r2SCAN+rVV10//rev-vdW-DF2 run on surface reaction Al(C2H5)Br2_ads → Al(C2H5)Br_ads + Br_ads on Al3Sc(111), Al/Sc termination (remark: the same calculation in rev-vdW-DF2 missed its lab check) finished: forward activation barrier from the adsorbed reactant = 0.13 eV, transition-state energy referenced to the vapour-phase reactant = -1.98 eV
r2SCAN ΔSCF on r2SCAN+rVV10 geometries run on clean AlN(10-10) surface, N atom (bonded to 2 C, and to Al of the surface) of intact adsorbed pyridine, adsorbate coverage of 1.08 per nm² (remark: its lab check passed, but had no case like this) finished: N 1s initial-state shift vs. the substrate line = 3.80 eV
RPBE on rescaled rev-vdW-DF2 geometries run on As in place of one Si atom 1.5 Å below the Si-terminated CoSi2(111) surface (remark: the same calculation in rev-vdW-DF2 missed its lab check on pure metals; the thin clean slab is slightly more stable with its upper planes slid) finished: formation energy of substitutional As at the Si site relative to AsH3(g) − 3/2 H2(g) and Si(s) = 0.41 eV, segregation energy ΔE_seg referenced to a like site 6.1 Å beneath the surface (negative values favour this site) = -0.03 eV
DFT (r2SCAN) run on a-InGaZnO4 obtained at a quenching rate of 3 K ps⁻¹, O atom (bonded to 1 In and 3 Zn; 2.89 Å from the defect) at an O vacancy holding one H (charge -1; as H on metal; the missing O was bonded to 1 Ga and 3 Zn; nearest metals Zn at 2.0 Å, Ga at 2.0 Å, In at 2.1 Å, Zn at 2.8 Å and Ga at 2.9 Å) (remark: such values missed their lab check; a learned potential made the glass; metals trap two of the electrons, and in HSE06 such forms are almost never as stable as charge +1) finished: ¹⁷O C_Q = 1.39 MHz, electric field gradient asymmetry parameter = 0.58